DFT results

Calculations on the (130) surface of Ca3Bi2O [Cmcm] with r2SCAN+rVV10 yield a work function of 3.83 eV.